Simulation summary

We ran PBEsol on RuCoPtNi (space group Pmmm) (remark: not the ground state) and found that its density of states within about 0.2 eV of the Fermi energy is 1.629 states/eV per atom, its spin polarisation in the vicinity of the Fermi level is -11.01 % and its largest atomic spin magnetic moment is 1.315 μ_B. We ran PET-OMat-S (machine-learned potential) on SrCaHfZrO6 (space group F-43m) (at 3 GPa) and found that its mean atomic volume is 14 Å3/atom. When moschelite (HgI) is calculated with r²SCAN+D3(BJ), the hole effective mass (harmonic mean over directions) is 0.587 mₑ. We ran PBE on Sc4In3N7 (space group C2/m) and found that its CBM effective mass is 0.91 mₑ. We ran PBE+rVV10L on Ti3WSi8 (space group Amm2) (+2% uniaxial strain along [100]) and found that its calculated band-gap energy is 0.0 eV. We ran PBE+U on Na7Co3V2O12 (space group C2) and found that its largest atomic spin magnetic moment is 2.700 μ_B. We ran SCAN on MgHgTe10 (space group C2/m) and found that its density of states within about 0.4 eV of the Fermi energy is 0.293 states/eV per atom. We ran PET-OMat-S (machine-learned potential) on YHfNbAl (space group Pmm2) and found that its B_0 is 82 GPa.